DFT results

Task: estimate the rev-vdW-DF2 result for a single Zn adatom on bare Si(100), with buckled dimers (p(2×2)) (unreacted with the surface) (remark: the same calculation in r2SCAN+rVV10 missed its lab check).
Answer: binding energy against the free atom (positive if bound) 1.07 eV

Task: estimate the HSE06+D3(BJ)//r2SCAN+rVV10 result for a single Re adatom on hydroxylated monoclinic HfO2(-111), with 2.3 terminal OH and 2.3 bridging OH per nm² (surface reaction allowed) (remark: the same calculation in r2SCAN+rVV10 missed its lab check; may include a change of the surface itself; it reacts with the surface, and a lower structure may well be missing).
Answer: binding energy against the free atom (positive if bound) 1.54 eV

Task: estimate the DFT-PBEsol result for a single Bi adatom on Al(111) (unreacted with the surface) (remark: the same calculation in r2SCAN+rVV10 missed its lab check).
Answer: binding energy against the free atom (positive if bound) 3.24 eV

Q: What does r2SCAN+rVV10 give for a single Ni adatom on monolayer MoTe2 (unreacted with the surface) (remark: this method missed its lab check; an atom lies within the surface)?
A: The binding energy against the free atom (positive if bound) is 3.94 eV.

Q: What does rev-vdW-DF2 give for a single In adatom on bare rutile TiO2(110) (unreacted adsorbed state) (remark: the same calculation in r2SCAN+rVV10 missed its lab check; depends on the slab's thickness)?
A: The binding energy against the free atom (positive if bound) is 2.68 eV.

Q: What does HSE06+D3(BJ)//r2SCAN+rVV10 give for a single Fe adatom on bare GaAs(110) (unreacted with the surface) (remark: the same calculation in r2SCAN+rVV10 missed its lab check)?
A: The binding energy against the free atom (positive if bound) is 1.96 eV.

Task: estimate the DFT-PBEsol result for Nb/1T-PtSe2 monolayer (single adatom) (surface reaction allowed) (remark: the same calculation in r2SCAN+rVV10 missed its lab check; an atom lies within the surface; includes a reaction with the surface; the program warned about an electronic state).
Answer: binding energy against the free atom (positive if bound) 6.67 eV

Task: estimate the r2SCAN+rVV10 result for a single Fe adatom on bare tetragonal W2N(001), of the β-Mo2N type (including any reaction with the surface) (remark: this method missed its lab check; it reacts with the surface, and a lower structure may well be missing; the slab's magnetism may be an artefact; the surface is metastable, as it has a lower form).
Answer: binding energy against the free atom (positive if bound) 4.93 eV